First-principles data

B2NP (R3m), (11-20) surface, 5.8 Å film
functional: PBE
average nearest-neighbor distance: 1.577 Å
slab thickness between the outermost nuclei: 5.480 Å
shortest nearest-neighbor distance: 1.436 Å